Calculated properties

We ran r²SCAN on Mg2Cd3Se3Te2 (R3m) (-4.5% biaxial strain in the (10-10) plane) and found that its strain perpendicular to the (10-10) plane is 4.819 %.